Computed values

## an extra Sn atom in organosilicate glass (SiCOH) with two methyl groups to three Si, charge 0, mean over cells' lowest sites
r²SCAN results
remark: this method missed its lab check; the glass is a bond-switching model
distance from Sn to its nearest atom: 1.76 Å

## fluorine-covered α-cristobalite SiO2(101) at 4.9 F atoms/nm², etch step (*O)SiF3 + HF(g) + HF(g) → *OH + HF(g) + SiF4(g) (HF breaking the last Si-O back bond, with a second HF as the proton's relay; once the site has reacted with 2 HF), 1.63 nm² cell
transition-state theory on HSE06-D3(BJ)//r2SCAN+rVV10 results
remark: r2SCAN+rVV10 missed its lab check on barriers; a lower adsorbed state, with the proton already passed, may exist
log10 of the rate constant of crossing the barrier in s⁻¹ (from the adsorbed state, 25 °C): -9.6
log10 of the rate constant of crossing the barrier in s⁻¹ (from the adsorbed state, 250 °C): -0.4
log10 of the rate constant of crossing the barrier in s⁻¹ (from the adsorbed state, 600 °C): 4.4